Simulation summary

With HSE06, we obtain for orthorhombic Ti₃V₃Mo₂WCo₃ (space group Imm2, #44) a D(E) averaged from about 0.4 eV below to about 0.4 eV above EF of 0.403 states/eV per atom and a ΔE_mix vs. F-43m TiVMoCo and F-43m TiVWCo of -0.732 meV per atom.

With HSE06, we obtain for cubic Ca₆ZrSe₈ (space group Fm-3m, #225) ((001) biaxial strain, ε∥ = -2.25%, ε⊥ = 0) a theoretical min. direct gap of 2.455 eV, an energy relative to the unstrained structure of 10.78 meV per atom and a mean in-plane stress σ∥ (positive = tensile) of -2.983 GPa.

Calculations on tetragonal MgCd₃Te₄ (space group P-4m2, #115) (using the MgZn₃Te₄ cell parameters) with HSE06 yield a theoretical min. direct gap of 2.392 eV.

Calculations on tetragonal Ba₂Ca₂As₂O (space group I4/mmm, #139) with WC yield a theoretical min. direct gap of 0.522 eV.

Calculations on orthorhombic TiSiC₂ (space group Pmc2₁, #26) with MS2 (remark: doubtful: it includes the strain energy of another functional's geometry) yield an enthalpy of formation of -0.10 eV per atom.

With HSE06, we obtain for δ-AuSn (space group P63/mmc) a D(E) averaged from about 0.2 eV below to about 0.2 eV above EF of 0.316 states/eV per atom and a mean Fermi velocity ⟨vF⟩ of 11.59 10⁵ m/s.

Calculations on K3VSe4 (space group I-43m) with rVV10 yield an enthalpy of formation of -1.05 eV per atom.

With r2SCAN, we obtain for tetragonal Ti₄Cr (space group I4/m, #87) (-3% biaxial strain parallel to (001)) a D(E) averaged from about 0.2 eV below to about 0.2 eV above EF of 1.378 states/eV per atom, an energy relative to the unstrained structure of 19.54 meV per atom and a mean in-plane stress σ∥ (positive = tensile) of -6.564 GPa.

Calculations on hexagonal ZnO (space group P6₃mc, #186) (+1% biaxial strain parallel to (11-20)) with r²SCAN0 yield a V/N of 11.7 A^3/atom.

Calculations on TiWAl (space group I4mm) with PBEsol yield an elastic modulus C13 of 120.0 GPa, an elastic modulus C33 of 232.9 GPa, an elastic modulus C44 of 99.98 GPa, a direction-averaged Drude plasma frequency of 3.430 eV, a Drude plasma frequency for light polarized in the basal plane of 3.890 eV and an unscreened plasma frequency along c of 2.242 eV.

With HSE06, we obtain for K2ZrF6 (space group P-31m) (remark: without LO-TO splitting) a highest optical phonon frequency at Γ of 575 cm^-1.

With PBEsol+DMFT, we obtain for RuPt4 (space group I4/m) a largest persistent d-electron local moment in the paramagnet of 0.360 μ_B, a largest instantaneous d-shell moment m_inst of 1.639 μ_B and an effective mass enhancement of 1.123.

Calculations on monoclinic TlBr₂I (space group C2/m, #12) with r2SCAN yield a hole effective mass (harmonic mean over directions) of 1.171 m0.

Calculations on triclinic Al₄Te₄BrClI₂ (space group P1, #1) with GW (G0W0 from PBEsol) yield a theoretical Eg of 3.06 eV.

Calculations on monoclinic SbSI (space group C2/m, #12) with MACE-MPA-0+D3(BJ) (machine-learned potential) yield an enthalpy of formation of -0.56 eV per atom. In the lab, SbSI (phase not stated) shows a formation enthalpy of -25.4 kcal/mol (vapour pressure measurement).

Calculations on monoclinic Sr₂Pd₂SbAs (space group C2/m, #12) with PBEsol yield a B0 of 65 GPa.

With HSE06, we obtain for hexagonal GaP (space group P-6m2, #187) a D(E) averaged from about 0.2 eV below to about 0.2 eV above EF of 0.297 states/eV per atom and a mean Fermi velocity ⟨vF⟩ of 13.05 10⁵ m/s.

Calculations on trigonal CsGeAs (space group P3m1, #156) with PBEsol+D3 yield a frequency of the lowest Γ-point optical mode (negative values denote imaginary frequencies) of 67.51 cm^-1.

Calculations on tetragonal Ag₄TeSe₅ (space group I4/m, #87) with r2SCAN yield an enthalpy of formation of -0.08 eV per atom.

Calculations on rhombohedral Ca₂Rh₃Mg (space group R-3m, #166) with HSE06 yield a V/N of 18.5 A^3/atom.

With PET-MAD-S 1.6 (machine-learned potential), we obtain for rhombohedral GaAlB₂N₄ (space group R3m, #160) a B0 of 262 GPa.

Calculations on monoclinic HfZrGe₂O₈ (space group Cm, #8) (10 GPa) with r²SCANh+SOC yield a V/N of 11.6 A^3/atom.

Calculations on tetragonal RbKCdO₂ (space group I4mm, #107) with AK13 yield a theoretical min. direct gap of 3.131 eV.

Calculations on Ba2HfZrAu4Ga4 (space group Imm2) with HSE06 yield an enthalpy of formation of -0.67 eV per atom.

Calculations on trigonal CaRu₂O₆ (space group P-31m, #162) with PBEsol yield an enthalpy of formation of -1.54 eV per atom.

Calculations on monoclinic Ba₂PtI (space group P2₁/m, #11) with PET-MAD-S 1.6 (machine-learned potential) yield a B0 of 27 GPa.

Calculations on trigonal RuTeF (space group P3m1, #156) with HSE06 (remark: doubtful: it includes the strain energy of another functional's geometry) yield an enthalpy of formation of -0.64 eV per atom.

Calculations on Lu7InO12 (space group Pm) (on the lattice of Sc7InO12) with PBEsol yield a total (electronic + ionic) dielectric constant of 15.9.

Calculations on cubic YSc₃P₄ (space group Pm-3m, #221) with PBEsol yield a Voigt–Reuss–Hill shear modulus of 64.83 GPa, a Hill-averaged Young's modulus of 159.7 GPa, a max. Γ phonon freq. (computed cell) of 358.1 cm^-1, a ΔE_mix vs. Fm-3m ScP and Fm-3m YP of 41.52 meV per atom, a νH of 0.232 and a longitudinal sound speed in the polycrystalline material of 7.017 km/s.

With AM05, we obtain for tetragonal SrCaO₂ (space group P4/mmm, #123) an average ε∞ of 3.857, a n_avg (long-wavelength limit, mean over directions) of 1.964 and an optical birefringence (extraordinary minus ordinary) of 0.001.

With r²SCAN+rVV10, we obtain for tetragonal Cs₂MgPbS₄ (space group I-42m, #121) a hole effective mass (harmonic mean over directions) of 0.782 m0.

With r2SCAN, we obtain for tetragonal CaTiN₂ (space group P4/nmm, #129) (remark: doubtful: two programs disagree under PBEsol) an average ε∞ of 7.386 and a n_avg (long-wavelength limit, mean over directions) of 2.718.